First-principles data

Q: What does PBEsol give for Sn on Si's site in β-Si3N4 in P63/m (charge -2, Sn relaxed off the site, like an interstitial beside a vacancy) (remark: its small supercell probably lowers the symmetry)?
A: The interatomic distance between Sn and the closest of the nitrogen atoms neighboring it or its unrelaxed position is 2.13 Å, the k<sub>stretch</sub>(Sn–N) for the N closest to Sn among those adjacent to it or to its initial site is 8.0 eV/Å², the d(Sn–N) for the 2nd–3rd closest N neighboring Sn or its starting site is 2.18 Å, the Sn–N stretching force constant for the 2nd to 3rd nearest N atoms among the neighbors of Sn and of its initial site is 6.2 eV/Å², the interatomic distance between Sn and the 4th nearest of the nitrogen atoms neighboring it or its starting position is 3.62 Å and the Sn–N bond-stretching force constant (4th closest N atom among the neighbours of Sn and of its original site) is -0.6 eV/Å².

Task: estimate the r2SCAN result for tin replacing aluminum in AlN (charge -1).
Answer: radial distance R of the 3 nearest N atoms from Sn 2.16 Å, Sn–N bond-stretching stiffness for each of the 3 N atoms closest to Sn 8.6 eV/Å², d(Sn–N) for the 4th nearest N atom 2.68 Å and Sn–N stretching force constant for the 4th nearest N atom 1.1 eV/Å²